{"formula": "SrMgSn2Al", "sg": "I-4m2, #119", "xc": "r2SCAN", "E_form [eV/atom]": -0.38}
{"formula": "MnSnBr6", "sg": "R-3, #148", "xc": "HSE06", "E_form [eV/atom]": -0.90}
{"formula": "BaCa2MgSi2O8", "sg": "P-3, #147", "xc": "SevenNet-l3i5 (machine-learned potential)", "E_form [eV/atom]": -2.99}
{"formula": "PdPt2TeS5", "sg": "Cm, #8", "xc": "rVV10", "E_form [eV/atom]": -0.38}
{"formula": "BaSb2O6", "sg": "C2/m", "xc": "HSE06", "E_form [eV/atom]": -1.83}
{"formula": "Ti2ZnAl", "sg": "I4/mmm, #139", "xc": "MACE-MPA-0 (machine-learned potential)", "E_form [eV/atom]": -0.32}
{"formula": "CaPt3B2", "sg": "P6/mmm, #191", "xc": "PBEsol", "E_form [eV/atom]": -0.57}
{"formula": "AgNiTe2", "sg": "R-3m, #166", "xc": "SevenNet-l3i5 (machine-learned potential)", "E_form [eV/atom]": -0.06}
{"formula": "V4Mn2Ir5Ru", "sg": "I4/mmm, #139", "xc": "PET-OMat-S (machine-learned potential)", "E_form [eV/atom]": -0.26}
{"formula": "BaSrAs2", "sg": "P-6m2, #187", "xc": "HSE06", "remark": "doubtful: it includes the strain energy of another functional's geometry", "E_form [eV/atom]": -1.22}
{"formula": "CdZn2SeS2", "sg": "Cc, #9", "xc": "PBEsol", "E_form [eV/atom]": -0.71}
{"formula": "Cs2InGaH4", "sg": "Amm2, #38", "xc": "PET-OMAD-S+D3(BJ) (machine-learned potential)", "E_form [eV/atom]": -0.24}
{"formula": "RbSeO4", "sg": "P-1, #2", "xc": "r2SCAN", "remark": "doubtful: it relaxed to a cell whose proportions differ from the given one's by over 8%", "E_form [eV/atom]": -1.02}
{"formula": "Ta2WMo3", "sg": "P4/mmm", "xc": "LAK", "E_form [eV/atom]": -0.16}
{"formula": "Tl3Ga3S3Te2Se", "sg": "P31m", "xc": "rev-vdW-DF2", "remark": "doubtful: it includes the strain energy of another functional's geometry", "E_form [eV/atom]": -0.25}
{"formula": "InGa5NP4As", "sg": "R3, #146", "xc": "r2SCAN", "E_form [eV/atom]": -0.40}
{"formula": "Ag4Cl3Br", "sg": "I-42m", "xc": "r²SCAN+D3(BJ)", "E_form [eV/atom]": -0.56}
{"formula": "La2CdCu", "sg": "P4/mmm, #123", "xc": "LDA", "E_form [eV/atom]": -0.19}
{"formula": "BaAgO2", "sg": "Cmcm, #63", "xc": "PBEsol", "E_form [eV/atom]": -1.34}
{"formula": "CdPb3Se2STe", "sg": "Cm", "xc": "LAK", "remark": "doubtful: it includes the strain energy of another functional's geometry", "E_form [eV/atom]": -0.58}
{"formula": "Ba2Zn3Si", "sg": "P-6m2, #187", "xc": "optPBE-vdW", "E_form [eV/atom]": -0.34}
{"formula": "Nb2MoRu", "sg": "P4/mmm", "xc": "LDA", "E_form [eV/atom]": -0.23}
{"formula": "Sn3S3Se2Te", "sg": "P3m1, #156", "xc": "rVV10", "E_form [eV/atom]": -0.33}
{"formula": "Ga3Al2P3As2", "sg": "R3m, #160", "xc": "r²SCAN+rVV10", "E_form [eV/atom]": -0.55}